V$_{4}$N$_{3}$ (1 0 0) surface (space group #139), 8.1 Å film
functional: r2SCAN
E$_{vac}$ − E$_{F}$: 3.41 eV

CaAu$_{2}$ (space group #74), N$_\text{i}^{×}$, 24-atom cell, Ca-rich
functional: OFR2
remark: doubtful: it includes the strain energy of another functional's geometry
formation energy: 1.44 eV

CrTiVSe$_{4}$ (space group #1)
functional: PBEsol+DMFT
largest paramagnetic-state d-shell local moment at long times: 3.424 μ_B
instantaneous d-shell moment (maximum over sites): 3.633 μ_B

Mg6La3Zn3AsP8 (space group P321), far pair
functional: HSE06
remark: doubtful: the cell, or its vacuum, may be too small for this result
pair binding energy (negative = bound): -0.006 eV